DFT results

Compound & Space group & System & Functional & Remark & Result & experiment \\
\hline
trigonal SnVS$_4$ & P3m1, #156 & spin-polarized, FM & LDA (VWN)+U & - & largest spin moment on one atom 1.385 μB & - \\
triclinic Mn$_3$CrLiO$_8$ & P$\bar{1}$, #2 & - & GGA-PBEsol & - & largest spin moment on one atom 2.698 μB & - \\
rhombohedral manganese sulfide & R$\bar{3}$m, #166 & -1.6% (0001) biaxial strain & GGA-PBE & - & largest spin moment on one atom 4.044 μB & unstrained MnS (α, Fm-3m): ordered moment = 5 μB (for Mn, low temperature, neutron diffraction) \\
VSSe & - & sheet, on the lattice of MoSSe & GGA-PBE & - & largest spin moment on one atom 0.901 μB & - \\
trigonal CrLaTeO$_6$ & P$\bar{3}$1c, #163 & +1.5% [11$\bar{2}$0] uniaxial strain & GGA-PBEsol & - & largest spin moment on one atom 2.689 μB; energy relative to the unstrained cell 1.375 meV/atom; uniaxial stress, positive in tension 2.331 GPa & - \\
MnPtS4 & P2/m & on the lattice of TiPtS4 & rev-vdW-DF2 & - & largest spin moment on one atom 2.882 μB & - \\
G-phase Co$_{16}$Sc$_6$Si$_7$ & - & - & GGA-PBE & - & largest spin moment on one atom 0.450 μB & - \\
trigonal NbTiTa$_4$C$_2$N$_4$ & P3m1, #156 & - & GGA-PBE & doubtful & largest spin moment on one atom 0.428 μB & - \\
Sn3CuO4 & R3m & at 1 GPa & rev-vdW-DF2 & - & largest spin moment on one atom 0.408 μB & - \\
orthorhombic Cr$_2$LaBa$_3$O$_8$ & Amm2, #38 & - & r2SCAN meta-GGA & - & largest spin moment on one atom 2.800 μB & - \\
monoclinic Ni$_3$MnF$_8$ & P2/m, #10 & - & HSE06 hybrid DFT & - & largest spin moment on one atom 4.613 μB & - \\
orthorhombic FeAgF$_4$ & Cmmm, #65 & - & HSE03 & - & largest spin moment on one atom 4.314 μB & - \\
NiAs-type MnSe & P63/mmc & - & DFT-LDA & - & largest spin moment on one atom 3.825 μB & - \\
tetragonal Sn$_2$FeSr$_2$O$_7$ & P$\bar{4}$2$_1$m, #113 & - & PBE+U & - & largest spin moment on one atom 3.710 μB & - \\
tetragonal TaTiPb$_2$O$_6$ & P4/mmm, #123 & -1% [100] uniaxial strain & GGA-PBE & doubtful & largest spin moment on one atom 0.463 μB & - \\
rhombohedral VLi$_8$O$_6$ & R$\bar{3}$, #148 & - & r2SCAN meta-GGA & - & largest spin moment on one atom 0.987 μB & - \\
Cu2SnF6 & P-31m & - & GGA-PBEsol & - & largest spin moment on one atom 0.000 μB & - \\
orthorhombic MnCd$_2$O$_4$ & Fmmm, #69 & - & DFT-LDA & - & largest spin moment on one atom 2.599 μB & - \\
orthorhombic VCoBa$_3$O$_7$ & Aea2, #41 & - & PBE+U & - & largest spin moment on one atom 2.880 μB & - \\
iron phosphorus trisulfide & - & 2D form & PBE+U & - & largest spin moment on one atom 3.519 μB & - \\
lithium niobate-type FeTiO$_3$ & - & - & GGA-PBE & - & largest spin moment on one atom 3.609 μB & FeTiO3 (ilmenite, R-3): ordered moment = 4 μB (for Fe) \\
orthorhombic CFTS & Fmm2, #42 & +1.5% [100] uniaxial strain & r2SCAN meta-GGA & - & largest spin moment on one atom 3.246 μB; energy relative to the unstrained cell 1.144 meV/atom; uniaxial stress, positive in tension 1.345 GPa & - \\
HgMnS2 & P3m1 & on the lattice of HgZnS2 & r2SCAN meta-GGA & - & largest spin moment on one atom 4.303 μB & - \\
orthorhombic CrCuMgO$_4$ & Pnma, #62 & - & r2SCAN meta-GGA & - & largest spin moment on one atom 1.610 μB & - \\